Simulation summary

[r²SCAN+rVV10 and r²SCAN] MgInAlSe4 [I-4]: elastic constant C16 = 0.5 GPa
[DFT (r2SCAN)] MgSnP2 [I-42d]: 298 K rms displacement ⟨u_c²⟩^(1/2) of magnesium atoms = 0.114 Å, Mg RMS displacement ⊥ c at 298 K = 0.109 Å, 298 K rms displacement ⟨u_c²⟩^(1/2) of tin atoms = 0.092 Å, Sn RMS displacement ⊥ c at 298 K = 0.096 Å, 298 K rms displacement ⟨u_c²⟩^(1/2) of phosphorus atoms = 0.099 Å, P RMS displacement ⊥ c at 298 K = 0.097 Å
[r²SCAN+rVV10] C8H20Cu3N2O14P4 [P-1] (remark: without LO-TO splitting): highest Γ-point phonon frequency = 3288 cm^-1
[DFT (r2SCAN)] BaNdZn3GaO7 [P63mc] (remark: has imaginary modes): high-frequency relative permittivity = 3.81, real part of the refractive index = 1.95, birefringence δ = 0.006, below-gap reflectance = 0.104, electronic polarisability = 21.7 Å³ per formula unit, highest infrared-active longitudinal optical mode frequency = 692 cm^-1
[DFT (r2SCAN)] W2Co21B6 [No. 225]: root-mean-square displacement of W along one axis at 298 K = 0.057 Å, root-mean-square displacement of Co along one axis at 298 K = 0.060 Å, root-mean-square displacement of B along one axis at 298 K = 0.068 Å
[r²SCAN + spin-orbit coupling] CaZn(AsO4)(OH) [No. 19], p-type carriers: maximum PF/τ at 300 K = 14 ×10¹⁰ W/(m K² s), maximum PF/τ at 600 K = 19 ×10¹⁰ W/(m K² s), maximum PF/τ at 900 K = 21 ×10¹⁰ W/(m K² s)
[DFT (r2SCAN)] protoenstatite (MgSiO3), 600 K: phonon thermal conductivity = 3.1 W/(m·K), isotopically pure lattice thermal conductivity = 3.2 W/(m·K), lattice thermal conductivity at a crystallite size of 100 nm = 3.0 W/(m·K), phonon thermal diffusivity D_ph = 0.94 mm²/s, isochoric heat capacity Cv = 3.35 MJ/(m³ K), heat-capacity-weighted anharmonic linewidth (% of frequency) = 3.5
[DFT (r2SCAN)] Ba6PtO5 [No. 12] (remark: has imaginary modes): softest phonon mode frequency (negative if unstable) = -22 cm^-1, maximum phonon wavenumber = 397 cm^-1, maximum ω_LO(Γ) = 397 cm^-1